Calculated properties

DFT (r2SCAN) gives AgAl [Cmmm] (remark: doubtful) a density of states within about 0.2 eV of the Fermi energy of 0.320 states/eV per atom.
rev-vdW-DF2 predicts that HgTcF6 [C2/m] (+2.25% shear strain between [001] and [010]) (remark: doubtful: the average over energy may be far from the value at the Fermi level itself, and can even change the other way) has a density of states within about 0.2 eV of the Fermi energy of 1.460 states/eV per atom.
hybrid DFT (HSE06) gives Cr₂Nb₂CN₂ [Imm2, #44] a density of states within about 0.2 eV of the Fermi energy of 0.230 states/eV per atom, a spin polarisation near the Fermi level of -36.80 % and a highest spin magnetic moment among all atomic sites of 2.599 Bohr magnetons.
DFT (PBEsol) gives B2 GaCo a density of states within about 0.2 eV of the Fermi energy of 0.706 states/eV per atom and an average vF of 2.657 10⁵ m/s.